Crystal & Symmetry & Functional & Result \\
\hline
Y$_2$CrCoSi$_2$C & Cm, monoclinic & DFT-r2SCAN & ρλ along the worst axis 57.3 ×10⁻¹⁶ Ω m²; current spin polarisation P 73 % \\
C$_{12}$H$_{18}$BaN$_8$O$_{10}$ & C2, monoclinic & r2SCAN+rVV10 & stiffness coefficient c$_{46}$ 5.5 GPa \\
NiPt4Cu4 & I4/mmm & DFT-r2SCAN & formation enthalpy -0.10 eV/atom \\
FeCo$_8$ & I4/mmm, tetragonal & DFT-r2SCAN & formation enthalpy -0.01 eV/atom \\
V$_2$Co$_3$Zn & P4/mmm, tetragonal & DFT-r2SCAN & bulk modulus B$_0$ 190 GPa \\
ordered Mg$_{0.5}$Zn$_{0.5}$Pd & P4/mmm, tetragonal & DFT-r2SCAN & Pd 4d partial density of states at the Fermi level per eV per Pd atom 0.10; Zn 3d partial density of states at the Fermi level per eV per Zn atom 0.006 \\
TiW2Mn & F-43m & DFT-r2SCAN & Im ε$_{inter}$ at ħω = 3 eV 18; Im ε$_{inter}$ at ħω = 5 eV 16 \\
Nb$_3$Cl$_7$ & Cmce, orthorhombic & DFT-r2SCAN & mean Bader atomic volume of niobium 14.0 Å^3; mean Bader atomic volume of chlorine 26.7 Å^3 \\
Mn$_2$P & P4/nmm, tetragonal & DFT-r2SCAN & reflectance (λ = 450 nm) 47 %; reflectance (λ = 550 nm) 54 %; reflectance (λ = 633 nm) 52 %; reflectance (λ = 650 nm) 52 % \\
Au$_6$In$_2$Si & R$\bar{3}$m, rhombohedral & DFT-r2SCAN & ρλ along the worst axis 14.6 ×10⁻¹⁶ Ω m² \\
La3Ni2RhSn3 & P-62m & DFT-r2SCAN & reflectance (λ = 450 nm) 54 %; reflectance (λ = 550 nm) 51 %; reflectance (λ = 633 nm) 54 %; reflectance (λ = 650 nm) 54 % \\
CaAl$_2$S$_4$ & Cccm, orthorhombic & DFT-r2SCAN & first-order pressure coefficient of the electronic gap -32.9 meV/GPa; computed volume deformation potential of the band gap a$_V$ 1.39 eV; computed logarithmic volume derivative of the minimum direct bandgap 0.95 eV; bulk modulus 42.3 GPa \\